First-principles data

compound	system	functional	log10 of the backward rate constant in s⁻¹ (300 °C, per site at unit coverages)
CH$_{3}$CH$_{2}$OH* + O* → CH$_{3}$CH$_{2}$O* + OH* on Ru(0001) predosed to 9.8 O per nm²	1.02 nm² surface supercell	harmonic transition-state theory on RPBE//rev-vdW-DF2	12.4